a regular Si-Si bond with added 2 H near the interface of SiO2 on Si(001) (model 2), 1.9 Å into the Si from interface 1 / DFT-HSE06 (remark: one site in one model; the defect moves or rebonds away from this site; not checked against measurements) / binding energy (positive if bound) relative to 2 separate atoms of interstitial H 7.0 Å into the Si (Fermi level at the VBM of Si): 1.75 eV / binding energy (positive if bound) relative to 2 separate atoms of interstitial H 7.0 Å into the Si (Fermi level at mid-gap of Si): 2.88 eV / binding energy (positive if bound) relative to 2 separate atoms of interstitial H 7.0 Å into the Si (Fermi level at the CBM of Si): 2.56 eV